GGA-PBEsol predicts that the (110) surface of WSb2S (C2/m) (15.6 Å film) has an E_surf of 1.01 J m⁻².
r2SCAN meta-GGA predicts that the (110) surface of Ta2VFe (P4/mmm) (6.5 Å film) (remark: doubtful: it includes the strain energy of another functional's geometry) has an E_surf of 2.67 J m⁻².
r2SCAN+rVV10 predicts that the (100) surface of Ga5P2AsSb2 (Imm2) (8.1 Å film) has an E_surf of 0.77 J m⁻².
HISS+SOC predicts that the (110) surface of CaLaS2 (P4/mmm) (14.3 Å film) (remark: doubtful: it includes the strain energy of another functional's geometry) has an E_surf of 0.58 J m⁻².
GGA-PBEsol predicts that the (10-10) surface of MgPb2Se3 (P-3m1) (3.6 Å film) has an E_surf of 0.51 J m⁻².
PET-MAD-S 1.6 (machine-learned potential) predicts that the (010) surface of CaPdGe (P21/c) (5.7 Å film) has an E_surf of 1.10 J m⁻².
GGA-PBEsol predicts that the (100) surface of strontium selenite (SrSeO3) (P21/m) (4.2 Å film) has an E_surf of 0.64 J m⁻².
MS1 predicts that the (010) surface of ordered Ga0.5Al0.5As0.5Sb0.5 (Cm) (10.6 Å film) (remark: doubtful: it includes the strain energy of another functional's geometry) has an E_surf of 0.44 J m⁻².
r2SCAN meta-GGA predicts that the (100) surface of SrRuGe3 (I4mm) (6.6 Å film) has an E_surf of 0.93 J m⁻².
HSE03 predicts that the (110) surface of MnCo3B2 (Fmm2) (3.6 Å film) (remark: doubtful: it includes the strain energy of another functional's geometry) has an E_surf of 2.04 J m⁻².
SCAN+rVV10 gives the (010) surface of La6RuTe5 (C2/m) (13.4 Å film) (remark: doubtful: it includes the strain energy of another functional's geometry) an E_surf of 0.67 J m⁻².
HSE06 hybrid DFT gives the (010) surface of Ca2CdSb2 (Pnma) (9.2 Å film) an E_surf of 0.76 J m⁻².